{"formula": "N replacing O near the interface of an amorphous HfO₂ layer on amorphous InGaZn₄O₇", "case": "0.2 Å into the amorphous InGaZn4O7 from interface 2, at a site bonded to 2 Hf + 1 Zn", "xc": "HSE", "remark": "one site in one model; one charge is only metastable; the glass itself may hold the carrier; this method missed its lab check; includes rebonding", "vertical level above valence band of amorphous InGaZn4O7 (charge 0 to +1) [eV]": 0.33, "relaxation energy after the vertical transition (charge 0 to +1) [eV]": 2.18, "mass-weighted displacement ΔQ between the charge states (+1/0) [amu^½ Å]": 8.1}